Calculated properties

CaRu$_{2}$ intermetallic (Fd$\bar{3}$m) by r2SCAN -> formation energy 0.10 eV per atom
Th2O2Te (I4/mmm) by r2SCAN -> formation energy -2.89 eV per atom
BaFe4Sb12 (Im-3) by r2SCAN -> formation energy -0.12 eV per atom
PdIn$_{4}$ intermetallic (P4/mcc) by r2SCAN+rVV10 -> formation energy -0.23 eV per atom
Rb$_{3}$LuF$_{6}$ (rubidium lutetium fluoride) (P2$_{1}$/c) by r2SCAN -> formation energy -3.55 eV per atom
RbRu$_{2}$P$_{2}$ (rubidium ruthenium phosphide) (I4/mmm) by r2SCAN -> formation energy -0.73 eV per atom
Ca1 H1 Li2 Sb1 (P4/mmm) by HSE06 -> formation energy -0.73 eV per atom
ScNb$_{4}$GaB$_{2}$ (scandium niobium gallium boride) (I4/mcm) by r2SCAN -> formation energy -0.38 eV per atom
Hf2MoSi2 (P4/mbm) by r2SCAN -> formation energy -0.81 eV per atom
Nb$_{2}$B (niobium boride) (Cmcm) by B3LYP -> formation energy -0.51 eV per atom
ordered Ba$_{0.5}$Ca$_{0.5}$Bi (P2$_{1}$/m) by r2SCAN+rVV10 -> formation energy -0.92 eV per atom
Ge1 In7 Ir1 O7 (R3m) by r2SCAN -> formation energy -1.39 eV per atom
PdBr$_{2}$ (palladium bromide) (Pnnm) by r2SCAN+rVV10 -> formation energy -0.37 eV per atom [measured: formation enthalpy -104 kJ/mol (PdCl2 type)]
Pt$_{2}$Cd$_{2}$In intermetallic (P4/mbm) by r2SCAN -> formation energy -0.39 eV per atom
SrPt$_{2}$Sn$_{2}$ intermetallic (C2/m) by r2SCAN -> formation energy -0.81 eV per atom
TaO$_{2}$ (tantalum oxide) (I4$_{1}$/amd) by r2SCAN -> formation energy -2.78 eV per atom
In2TeBr (R-3m) by r2SCAN+rVV10 -> formation energy -0.45 eV per atom
LiPt$_{3}$B (lithium platinum boride) (P$\bar{6}$2m) by r2SCAN -> formation energy -0.55 eV per atom
Li$_{4}$MgInSn$_{4}$ intermetallic (P4/mmm) by r2SCAN -> formation energy -0.27 eV per atom
ordered Rb$_{0.5}$Na$_{0.5}$Bi (P4/mmm) by r2SCAN+rVV10 -> formation energy -0.38 eV per atom
Nb$_{2}$PtAl intermetallic (Fm$\bar{3}$m) by r2SCAN -> formation energy -0.18 eV per atom
LaCd$_{2}$Si$_{2}$ (lanthanum cadmium silicide) (I4/mmm) by r2SCAN -> formation energy -0.34 eV per atom
ZrSnTe4 (Cmc21) by r2SCAN+rVV10 -> formation energy -0.64 eV per atom
ScMoRu2 (Fm-3m) by r2SCAN -> formation energy -0.24 eV per atom
As1 Br1 O1 (P2$_{1}$) by r2SCAN+D4 -> formation energy -0.93 eV per atom
KNaSO4 (P3) by r2SCAN -> formation energy -2.00 eV per atom
Rb2BaSnF6 (R3) by r2SCAN -> formation energy -3.08 eV per atom
AgIr$_{2}$S$_{4}$ (silver iridium sulfide) (P2/m) by r2SCAN -> formation energy -0.33 eV per atom
LiMgTi$_{4}$Si$_{4}$ (lithium magnesium titanium silicide) (P4/m), no spin by r2SCAN -> formation energy -0.49 eV per atom
SeO2 (Pmc21) by r2SCAN+rVV10 -> formation energy -0.70 eV per atom [measured: SeO2 (P42/mbc): formation enthalpy -230 kJ/mol, or -0.795 eV/atom (298 K)]
MgS$_{2}$ (magnesium sulfide) (P$\bar{4}$2$_{1}$m) by r2SCAN -> formation energy -0.92 eV per atom
LiAg2 (I4/mmm) by r2SCAN -> formation energy -0.11 eV per atom